According to r2SCAN+rVV10 with HSE06 band edges, SiC(110) (F-43m) covered by AlB2-type ThNi2(10-11) (remark: this method failed a lab check: a barrier's change between two metals on one substrate) has an electron Schottky barrier of 0.65 eV and a hole Schottky barrier of 1.58 eV.

At the r2SCAN+rVV10 with HSE06 band edges level, TiO2(100) (P4_2/mnm) covered by bcc Li(100) (remark: this method failed a lab check: a barrier's change between two metals on one substrate) shows an electron Schottky barrier of 0.46 eV and a hole Schottky barrier of 2.92 eV.